crystal & space group & method & result \\
\hline
La₂Ga₃ & Cmcm & r2SCAN & elastic constant C44 27.1 GPa; elastic constant C55 55.2 GPa; elastic constant C66 30.0 GPa \\
CaScZn₄ & F4̄3m & r2SCAN & Bader volume averaged over Ca sites 13.5 Å³; Bader volume averaged over Sc sites 13.7 Å³; Bader volume averaged over Zn sites 20.0 Å³ \\
Li₃CoH₆ & C2/m & r2SCAN & electron effective mass at 6° from the normal to the bc plane 0.87 mₑ; electron effective mass me* along the b direction 1.1 mₑ; effective mass mn* for electrons 6° away from the c axis 1.4 mₑ \\
GaAlBi2 & R3m & r2SCAN+rVV10 & heat of formation 0.0 eV per atom \\
Y₃MgN & R3̄c & r2SCAN & G-modulus 51.8 GPa; E 125 GPa; Poisson's coefficient ν 0.21; density 4.37 g/cm3; bulk modulus 72.5 GPa; A^U 0.12 \\
Fe₄Pd₄Pt & I4/mmm & r2SCAN & imaginary part of the interband dielectric function at 0.5 eV 62; imaginary part of the interband dielectric function at 0.75 eV 36; imaginary part of the interband dielectric function at 1 eV 27; imaginary part of the interband dielectric function at 1.25 eV 30; imaginary part of the interband dielectric function at 1.5 eV 30; imaginary part of the interband dielectric function at 2 eV 27 \\
SrLaMnTiO₆ & P1 & r2SCAN+U & B0 163 GPa \\
Pt₃Au₂Ga₈ & Cmmm & r2SCAN & lightness (L*) 83; a* value -1; CIELAB b* 3; C* value in CIELAB color space 3 \\
HfNiIrGa & F-43m & r2SCAN & mean atomic volume 15 Å³ per atom \\
RbNa₂B₆O₁₀Cl & P2₁2₁2₁ & r2SCAN & electronic band gap at the r2SCAN level without SOC 5.79 eV \\
HfTaW & Imma & r2SCAN & average Bader charge of Hf 1.37 e; average Bader charge of Ta -0.13 e; average Bader charge of W -1.25 e \\
HoPS₄ & I4₁/acd & r2SCAN & elastic constant C11 68.3 GPa; elastic constant C12 33.7 GPa; elastic constant C13 28.5 GPa; elastic constant C33 103 GPa; elastic constant C44 28.2 GPa; elastic constant C66 27.1 GPa \\
KCuBr₂F & P2₁/m & r2SCAN+U+rVV10 & maximum integrated spin magnetization within an atomic sphere 0.61 Bohr magnetons \\
Ca2PdGa3 & Fmmm & r2SCAN & Bader volume averaged over Ca sites 13.8 Å³; Bader volume averaged over Pd sites 26.9 Å³; Bader volume averaged over Ga sites 24.1 Å³ \\
SrSc(PO₄)₂ & C2/m & r2SCAN & electronic density of states at the Fermi level N(EF) 0.29 per eV per atom \\
K₂Ni₂NpSe₄ & C2/m & HSE06 & theoretical spin-resolved band gap (one channel) 2.65 eV \\